formula  space group  case  functional  remark  result
wurtzite ZnO  P63mc  Ta substituting for Zn, defect charge of +3  r2SCAN  such values missed their lab check, which had only other elements  initial-state Zn 2p binding-energy shift from the perfect crystal (one atom 3.1 Å from the defect's centre) 1.68 eV; initial-state Zn 2p binding-energy shift from the perfect crystal (mean over 2 atoms 3.2 Å from the defect's centre) 1.68 eV; initial-state Zn 2p binding-energy shift from the perfect crystal (mean over 6 atoms 3.4 Å from the defect's centre) 1.36 eV; initial-state Zn 2p binding-energy shift from the perfect crystal (one atom 3.5 Å from the defect's centre) 1.37 eV; initial-state Zn 2p binding-energy shift from the perfect crystal (one atom 5.4 Å from the defect's centre) 1.83 eV
InGaZnO4  P2/m  interstitial H next to interstitial O, Ga and Zn ordered in rows, charge -1  r2SCAN  such values missed their lab check, which had only other elements  initial-state Zn 2p binding-energy shift from the perfect crystal (mean over 2 atoms 2.1 Å from the defect's centre) -0.57 eV; initial-state Ga 2p binding-energy shift from the perfect crystal (one atom 2.1 Å from the defect's centre) -0.70 eV; initial-state In 3d binding-energy shift from the perfect crystal (mean over 3 atoms 3.0 Å from the defect's centre) -0.11 eV